1. amorphous In-Ga-Zn oxide (In:Ga:Zn = 1:3:6), Ga atom (bonded to 4 O; 2.43 Å from the defect) at interstitial H (charge +1; as a hydroxyl; nearest metals Zn at 2.2 Å, Zn at 2.4 Å, Ga at 2.4 Å, In at 2.7 Å and Zn at 2.8 Å): r²SCAN (remark: such values missed their lab check; a learned potential made the glass) ⁷¹Ga quadrupole coupling C_Q (eQV_zz/h) 9.4 MHz, electric-field-gradient (EFG) asymmetry η 0.61
2. Si₀.₅Ge₀.₅(100)-p(2×2) (clean, buckled dimers), one impact of a neutral 50 eV Ar atom, incident at 55° from the normal, on a line that passes 1.65 Å from Ge at the top and 1.99 Å from Ge 1.5 Å below the top, slab at 0 K: r²SCAN molecular dynamics (remark: one trajectory, not a mean) kinetic energy of all atoms neither sputtered nor reflected at the end of the run (555 fs) 3.35 eV, increase in potential energy at the end of the 555 fs run 5.90 eV, energy lost to the surrounding solid (modeled as damping) by the end of the simulation at 555 fs 5.92 eV
3. TDMAS adsorption on bare Cu(100), intact molecule, surface coverage 0.99 nm^-2: vdW-DF2 (remark: the same calculation in r2SCAN+rVV10 missed its lab check) adsorbate binding energy Eb (more negative = stronger binding) -0.74 eV
4. a-SiO₂ at a surface coverage of 4.1 OH/nm², reaction (O)2Sn(NMe2)2* + H2O → (O)2Sn(NMe2)(OH)* + HNMe2 (co-reactant's ligand exchange; following O-H* + Sn(NMe2)4 → O-Sn(NMe2)3* + HNMe2 and then O-H* + O-Sn(NMe2)3* → (O)2Sn(NMe2)2* + HNMe2; the grafted Sn is bonded to two O of the surface), lateral cell size 1.45 nm²: r²SCAN+rVV10 (remark: one patch of a glass that a learned potential made) ε_HOMO of the product slab relative to the vacuum level after removal of any volatile product -5.77 eV, lowest unoccupied energy level of the product slab with respect to vacuum, without any gaseous by-product -2.60 eV, outward dipole moment change Δμ per cell after the reaction step, relative to the surface before it, excluding any gas-phase product -0.22 e Å
5. amorphous Ga-Zn oxide (Ga:Zn = 1:2), O atom (bonded to 2 Ga and 2 Zn; 1.85 Å from the defect) at an O vacancy holding one H (charge -1; as H on metal; the missing O was bonded to 3 Ga; nearest metals Ga at 1.5 Å, Ga at 1.9 Å, Ga at 2.0 Å, Zn at 2.5 Å and Zn at 3.4 Å): r²SCAN (remark: not checked against measurements; a learned potential made the glass; it may ionize in a larger cell; metals trap two of the electrons, and in HSE06 such forms are almost never as stable as charge +1; without the cell's charged background, about 0.2 eV higher per unit of positive charge; with the core hole its sign may differ) initial-state O 1s binding energy relative to the average for oxygen in the defect-free film 0.01 eV, initial-state O 1s core-level shift (CLS) from the same atom's binding energy in the pristine structure -0.18 eV
6. hafnia (space group Pca2₁), C–vacancy complex (C_O–V_O), q = +3, S = 1/2, 3-fold and 4-fold coordinated O sites with mean Hf–O distances of 2.10 and 2.18 Å, approximate C1 symmetry: PBEsol on HSE06 geometries (remark: the electron may be partly the host's own) combined contribution of all carbon atoms to the net spin magnetisation 0.60 electrons, combined contribution of all hafnium atoms to the net spin magnetisation 0.14 electrons, combined contribution of all oxygen atoms to the net spin magnetisation 0.26 electrons
7. (2×1)-reconstructed Si(100) surface with each dimer atom capped by a single Cl, etch step Cl2(g) → Cl (held as an anion, near the surface but with no covalent bond to it) + Cl (on the site's own Si and its neighbour Si), with the surface's Si-Si parted (the first reaction of Cl2 near the Si-Ge back bond of (*Ge)(*Si)(*SiCl)SiCl; Ge in place of one of the site's Si neighbours), 1.18 nm² slab model: HSE06-D3(BJ)//r²SCAN+rVV10 (remark: its k-points omit Γ, so the gap may be too wide) computed Eg of the thin slab before reaction, surface states included 1.95 eV, E_HOMO − E_vac of the slab before reaction -6.48 eV, lowest unoccupied level of the slab relative to the vacuum level before reaction -4.53 eV, computed Eg of the thin slab at the TS, surface states included 1.71 eV, computed E_gap (thin slab, incl. surface states, products adsorbed) 1.20 eV
8. film of ZrO₂ on SiO₂-covered Si(001), O atom (bonded to 2 Si at 1.64 to 1.66 Å with an angle of 142°; 3.2 Å from the defect's centre; at the Si/SiO2 interface at the channel's upper face) at interstitial H (charge -1; 2.8 Å into the amorphous SiO2 from the Si/SiO2 interface at the channel's upper face) in a stack: HSE06 ΔSCF (remark: atoms' shifts narrowly missed their lab check; one small model of the interface; atoms move off their sites) ΔBE of O 1s (reference: mean line inside the a-SiO₂ on top of the channel, defect absent) -1.11 eV
9. sapphire (aluminum oxide), Ru-for-Al substitution, charge +1, spin 1, about C1 symmetry, nucleus: O with 3 Al at 1.85 to 2.00 Å and 1 Ru at 1.96 Å, 1.96 Å from the atom with the most spin: r²SCAN on HSE06 geometries e²qQ/h for ¹⁷O -3.58 MHz, integrated spin magnetization in the atom's Voronoi volume 0.072 electrons
10. the reaction Pt(CH2CHCH2)2* → Pt(CH2CHCH2)(CH2CHCH)* + H* on Si-terminated PtSi(011) (axes b < a < c) precovered with 5.7 I per nm², 1.58 nm² cell: rev-vdW-DF2 (remark: this method missed its lab check on clean surfaces' barriers; the surface itself rearranges; the layer rearranges into a higher form than its reference, and a lower one may exist; an adsorbed state may be short-lived; only an estimate, as no saddle converged) Ea from the adsorbed reactant 1.04 eV
11. amorphous In-Ga oxide (In:Ga = 3:1), O atom (bonded to 2 In and 1 Ga; 3.06 Å from the defect) at an O vacancy (charge 0; the missing O was bonded to 3 In and 1 Ga; nearest metals In at 1.7 Å, In at 2.0 Å, Ga at 2.4 Å, In at 2.7 Å and In at 3.6 Å): r²SCAN (remark: not checked against measurements; a learned potential made the glass; with the core hole its sign may differ) initial-state O 1s binding energy relative to the average for oxygen in the defect-free film 0.41 eV, initial-state O 1s core-level shift (CLS) from the same atom's binding energy in the pristine structure 0.02 eV
12. uncovered (110) surface of GeO₂ in the rutile structure, reaction Ge* + NbF5(g) → [1 Nb in Ge's place, with 1 F adsorbed]* + GeF4(g) at a top Ge atom (originally bonded to 5 O), A = 1.43 nm² per surface cell: HSE06-D3(BJ)//r²SCAN+rVV10 (remark: not checked against measurements; sensitive to the slab's thickness) ΔE_conv -0.47 eV